{"compound": "bare Ru(0001)", "system": "reaction [C6H17N2Si]* + HfCp(NMe2)3 → NMe2* + [C6H17N2Si]Hf(C5H5)(NMe2)2* (HfCp(NMe2)3 = (cyclopentadienyl)tris(dimethylamido)hafnium) at a full inhibitor layer of bis(dimethylamino)dimethylsilane (bound by SiMe2(NMe2)2 → SiC6H17N2* + ½ H2; 1.9 per nm²), 1.57 nm² cell", "method": "rev-vdW-DF2//r2SCAN+rVV10", "remark": "not checked against measurements; a structure isn't fully relaxed; from a constrained structure, not a true saddle", "E_TS − E(separated reactants) [eV]": 2.78, "transition-state energy relative to the adsorbed state [eV]": 3.44}
{"compound": "amorphous Al2O3 film surface with an areal OH density of 7.2/nm²", "system": "reaction O-H* + Hf(NMe2)4 → O-Hf(NMe2)3* + HNMe2 (Hf(NMe2)4 = tetrakis(dimethylamido)hafnium) at a full inhibitor layer of butylphosphonic acid (bound by BuPO3H2 + OH* → PC4H10O3* + H2O; 5.4 per nm²), surface cell area 1.11 nm²", "method": "HSE06-D3(BJ)//r2SCAN+rVV10", "remark": "not checked against measurements; from a constrained structure, not a true saddle; one patch of a glass that a learned potential made; the reference layer relaxed to a lower form; the slab has a lower form", "E_TS − E(separated reactants) [eV]": 13.85, "transition-state energy relative to the adsorbed state [eV]": 14.51}
{"compound": "non-crystalline Si3N4 with 4.3 surface NH2 and 4.3 surface NH per square nanometer", "system": "reaction [C5H7O2]* + HfCl4 → Cl* + [C5H7O2]HfCl3 at a full inhibitor layer of acetylacetone (enol) (bound by Hacac + NH2* → C5H7O2* + NH3; 3.4 per nm²), surface cell area 1.16 nm²", "method": "optB88-vdW//r2SCAN+rVV10", "remark": "not checked against measurements; its edge-sharing tetrahedra may be unusually reactive; one patch of a glass that a learned potential made; the slab has a lower form", "E_TS − E(separated reactants) [eV]": 1.60, "transition-state energy relative to the adsorbed state [eV]": 3.04, "energy of the adsorbed products relative to the separated reactants [eV]": -1.80, "reaction energy including product desorption, relative to the separated reactants [eV]": -0.31}
{"compound": "amorphous SiO2 film surface with an areal OH density of 4.1/nm²", "system": "reaction O-H* + Hf(NEtMe)4 → O-Hf(NEtMe)3* + HNEtMe (Hf(NEtMe)4 = tetrakis(ethylmethylamido)hafnium) at a full inhibitor layer of acetic acid (bound by AcOH + OH* → C2H3O2* + H2O; 3.4 per nm²), less one molecule per cell,, surface cell area 1.45 nm²", "method": "r2SCAN+rVV10", "remark": "not checked against measurements; from a constrained structure, not a true saddle; one patch of a glass that a learned potential made; the slab has a lower form", "E_TS − E(separated reactants) [eV]": -0.85, "transition-state energy relative to the adsorbed state [eV]": 0.12}
{"compound": "amorphous HfO2 film surface with an areal OH density of 6.7/nm²", "system": "reaction O-H* + AlMe2(OiPr) → O-AlMe2* + iPrOH (AlMe2(OiPr) = isopropoxodimethylaluminium), surface cell area 1.19 nm²", "method": "r2SCAN+rVV10", "remark": "this method missed its lab check on barriers; one patch of a glass that a learned potential made", "E_TS − E(separated reactants) [eV]": -2.28}
{"compound": "pristine W(110)", "system": "reaction Mo(NtBu)2(NMe2)2 → Mo(NtBu)2(NMe2)* + NMe2* (Mo(NtBu)2(NMe2)2 = bis(tert-butylimido)bis(dimethylamido)molybdenum) at a full inhibitor layer of bis(dimethylamino)dimethylsilane (bound by SiMe2(NMe2)2 → SiC4H12N* + C2H6N*; 1.3 per nm²), less one molecule per cell,, surface cell area 1.48 nm²", "method": "r2SCAN+rVV10", "remark": "not checked against measurements; an unconfirmed saddle; the inhibitors move aside, over an unknown barrier", "E_TS − E(separated reactants) [eV]": -3.47, "transition-state destabilization by the inhibitor (positive if raised), inhibited minus uninhibited surface at their respective best sites [eV]": 1.97}
{"compound": "clean (100) surface of TiN", "system": "reaction Mo(PhEt)2 → C16H19Mo* + H* (by C-H scission, with the H going to the surface's N; Mo(PhEt)2 = bis(ethylbenzene)molybdenum), surface cell area 1.16 nm²", "method": "r2SCAN+rVV10", "remark": "this method missed its lab check on barriers; a structure isn't fully relaxed; crowded by its periodic images", "E_TS − E(separated reactants) [eV]": -0.09}
{"compound": "bare Mo(110)", "system": "reaction MoCl5 → MoCl4* + Cl* at a full inhibitor layer of isopropanol (bound by iPrOH → C3H7O* + ½ H2; 3.9 per nm²), less one molecule per cell,, 1.54 nm² cell", "method": "optB88-vdW//r2SCAN+rVV10", "remark": "not checked against measurements; an unconfirmed saddle; the inhibitors move aside, over an unknown barrier", "E_TS − E(separated reactants) [eV]": -5.74}